| Formula | Space group | Case | Functional | Remark | Mean phonon scattering rate at 2 THz due solely to defect-induced IFC changes [ns⁻¹] | Mean phonon scattering rate at 3 THz due solely to defect-induced IFC changes [ns⁻¹] | Mean phonon scattering rate at 4 THz due solely to defect-induced IFC changes [ns⁻¹] | Mean phonon scattering rate at 6 THz due solely to defect-induced IFC changes [ns⁻¹] | Mean phonon scattering rate at 8 THz due solely to defect-induced IFC changes [ns⁻¹] | Mean phonon scattering rate at 12 THz due solely to defect-induced IFC changes [ns⁻¹] |
|---|---|---|---|---|---|---|---|---|---|---|
| 3C-SiC | F4̄3m, #216 | Au_C defect, +3 charge state, 1 × 10²⁰ defects per cm³, excluding phonon scattering by free carriers | PBEsol (partly with r²SCAN force constants) + T-matrix and Boltzmann transport | the same calculation in r2SCAN missed its lab check on dopants that give free carriers; the defect's scattering is probably a little low; from a small supercell, whose images affect the defect strongly | 0.25 | 1.6 | 12 | 90 | 120 | 99 |